Calculated properties

Within r2SCAN + T-matrix and Boltzmann transport, Ti_C in cubic C in Fd3̄m (charge -1, 1 unpaired electron, no free-carrier scattering) (remark: this method missed its lab check on dopants that give free carriers; leaves out scattering by the defect's spin or reorientation; rough, as its electronic state depends on the k-points) is found to have a lattice contribution to the thermal conductivity at 300 K with 1 × 10¹⁷ defects per cm³ of 2310 W/m-K, a kL (300 K, defect conc. 1e18 cm⁻³) of 2120 W/m-K, a lattice thermal conductivity κl (300 K, 1e19 defects/cm³) of 1380 W/m-K and a phonon thermal conductivity at 300 K and a defect density of 1 × 10²⁰ cm⁻³ of 460 W/m-K. The removal of one surface atom as GeCl4(g) on Ge(100)-(2×1), with one H on each dimer atom, after replacing 6.3 H per nm² by Cl (1.28 nm² cell) was studied in rev-vdW-DF2//r2SCAN+rVV10 (remark: not checked against measurements; an upper bound), where its energy cost of removal at the easiest site found, with any ligands abstracted from the surface equals 3.66 eV. P21/c-phase ZrO₂ with an uncompensated oxygen-vacancy concentration of 3.12% of oxygen sites (clamped to the polar phase's (001) plane at 0% biaxial strain, in its own lowest orientation, Zr32O62 cell) was studied in r2SCAN (remark: not checked against measurements), where its energy relative to the polar o-phase (Pca2_1) film equals -37.0 meV per formula unit. Within PBE0-D3(BJ)/SMD//B3LYP-D4, H₃PO₄-induced splitting of SiF₃-OSiH₃ (SiO₂ model cluster) at its Si–O bond under aqueous conditions (3 further explicit waters, etchant at 1 mol/L, associative path) (remark: this method missed its lab check) is found to have a ΔG(INT1, adduct) at 25 °C relative to separated reactants of 8.7 kJ/mol. Within HISS, interstitial H near the a-HfO₂/a-In₂O₃ interface (3.4 Å into the amorphous HfO2 from interface 1, bonded to 1 O at charge +1, bonded to 2 Hf at charge -1) (remark: one site in one model; a metastable level in HSE06; not converged with the cell's size; its depth differs with its charge; the same calculation in HSE06 missed its lab check) is found to have a trap energy ET − EV for the 0/-1 transition, with respect to the a-In₂O₃ valence band of 0.94 eV. Within rev-vdW-DF2, the band of the bend of NH bonded to two Si (2 modes per cell) at the reacting site before the step N-H* + SiCl4 → N-SiCl3* + HCl on β-Si₃N₄(0001) with 6.0 NH₂/nm² and 6.0 NH/nm² (1.5 nm² cell) (remark: such values missed their lab check in r2SCAN+rVV10) is found to have an intensity-weighted band centre (harmonic) of 1185 cm⁻¹. the rupture of the Si–Cl bond of the post-halogen-etch silicon model cluster Si(SiH₃)₃–Cl by HF(aq) (2 further explicit waters, etchant at 1 mol/L, associative path) was studied in LC-ωPBE-D3(BJ)/SMD//B3LYP-D4 (remark: this method missed its lab check), where its relative Gibbs energy of the pre-reactive complex (25 °C, separated reactants as zero) equals 32.9 kJ/mol, its first transition-state free energy with respect to infinitely separated reactants (silicon–fluorine bond formation and hydrogen transfer, 25 °C) equals 37.5 kJ/mol, its free energy of the adduct intermediate relative to the isolated reactants at 25 °C equals 34.0 kJ/mol, its Gibbs free energy of TS2 (Si–Cl bond cleavage with H transfer) relative to the separated reactants at 25 °C equals 69.6 kJ/mol and its G(product complex) − G(separated reactants) at 25 °C equals 17.7 kJ/mol. Within LDA on r2SCAN+rVV10 geometries, an MFM capacitor at V = 0 (film: Pca21 HfO₂ (001), both electrodes: Mo (110)) (8 cation planes thick, bcc Mo strained to fit the film, abrupt single-domain model, polarization counted from cubic fluorite, with 1/2 N added for each outermost cation at its top interface, at the bottom electrode) (remark: the same calculation in r2SCAN+rVV10 missed its lab check; includes any change in the interface's bonding) is found to have an n-type SBH difference between polarization states (away from minus toward the electrode) of -0.45 eV. Within HSE06+D3(BJ), an O vacancy with 2 La in place of 2 Hf beside it near the interface of amorphous HfO2 on monolayer WS2 (1.1 Å into the amorphous HfO2 from interface 1) (remark: one site in one model) is found to have a total spin magnetic moment (q = +1) of 1 μ_B and a Hirshfeld spin moment of the O atom carrying the most spin, charge state +1 of 0.46 μ_B. Within HSE06, V_Si near the SiO₂/Si₀.₂₅Ge₀.₇₅(001) interface (Si₀.₂₅Ge₀.₇₅ strain-relaxed) (0.2 Å into the amorphous SiO2 from interface 1, at a site bonded to 2 O + 2 Si) (remark: one site in one model; a metastable level; the defect moves or rebonds away from this site; includes a wider rearrangement of the stack; not converged with the cell's size; this method missed its lab check) is found to have a defect transition level above the valence band of Si₀.₂₅Ge₀.₇₅ for charge -1 → -2, without lattice relaxation after the transition of 0.82 eV, an ionic relaxation energy in charge state -2 after a vertical transition from charge state -1 of 0.26 eV, a defect transition level above the valence band of Si₀.₂₅Ge₀.₇₅ for charge -2 → -1, without lattice relaxation after the transition of 0.37 eV, an ionic relaxation energy in charge state -1 after a vertical transition from charge state -2 of 0.18 eV and a 1D configuration coordinate offset ΔQ, charge states -1/-2 of 3.0 amu^½ Å. A Zn atom (neighbours O at 1.91, 2.02, 2.16 and 2.16 Å; H at 1.73 Å; nearest metal In at 2.98 Å; 1.73 Å from the defect) at an O vacancy with one H 3.6 Å away (charge -1; as H on metal; the missing O was bonded to 2 In, 1 Ga and 1 Zn; the metals nearest to the vacant site are Zn at 1.8 Å, In at 1.8 Å, Zn at 2.5 Å, In at 2.7 Å and In at 3.5 Å) in amorphous In-Ga-Zn oxide (In:Ga:Zn = 4:1:1) was studied in HSE06 ΔSCF on r2SCAN geometries (remark: not checked against measurements; a learned potential made the glass; it may ionize in a larger cell; metals trap two of the electrons, and in HSE06 such forms are almost never as stable as charge +1; without the cell's charged background, about 0.2 eV higher per unit of positive charge), where its zinc 2p core-level binding energy minus its mean value in the film without defects equals -0.04 eV. the initial complex of ZrHF₃ with BH₃ on the gas-phase ligand-exchange pathway to ZrH₂F₂ + BH₂F (singlet) was studied in r2SCAN-D4//ωB97X-D3(BJ) (remark: not checked against measurements), where its ΔH_298 with respect to the isolated reactants equals -218.8 kJ/mol.